Task: estimate the DFT-PBEsol result for Ta₂Nb₂N₅ (space group Cm, #8).
Answer: D(E) averaged from about 0.4 eV below to about 0.4 eV above E_F 0.214 states/eV per atom and formation energy referenced to the I4/m phases of Ta₄N₅ and Nb₄N₅ -9.087 meV per atom

Task: estimate the MACE-MPA-0+D3(BJ) (machine-learned potential) result for Ag substituting for Bi in Bi2O2Se (space group I4/mmm) (1 in 10).
Answer: ΔE_sub 3.05 eV

Task: estimate the r²SCAN+rVV10 result for a neutral S vacancy in CaAl2S2Se2 (space group Cccm) (56-atom cell, from the pure elements).
Answer: formation energy 3.93 eV

Q: What does DFT-HSE06 give for a neutral oxygen interstitial (Oᵢ) in Ac₂O₃ (actinium oxide) (space group P3̄m1, #164) (30-atom simulation cell, Ac-rich chemical potentials) (remark: doubtful: it includes the strain energy of another functional's geometry)?
A: The formation energy is 5.92 eV.

Task: estimate the DFT-HSE06 result for a neutral interstitial hydrogen atom (Hᵢ) in Hf₃Zr₄N₇ (space group C2/m, #12) (42-atom supercell).
Answer: D(E) averaged from about 0.4 eV below to about 0.4 eV above E_F 0.266 states/eV per atom

Task: estimate the DFT (LDA) result for a nanosheet of Ga₂Te₅ (digallium pentatelluride) (space group C2/m, #12) (2 layers thick).
Answer: VBM depth below vacuum 5.05 eV

Task: estimate the N12 result for the Cu₄Al (101) surface (space group I4/m, #87) (t_film = 9.2 Å).
Answer: E_vac − E_F 4.07 eV

Task: estimate the r²SCAN+SOC result for a neutral C vacancy in Ti4AuC2As (space group P-6m2) (32-atom cell).
Answer: D(E) averaged from about 0.4 eV below to about 0.4 eV above E_F 0.630 states/eV per atom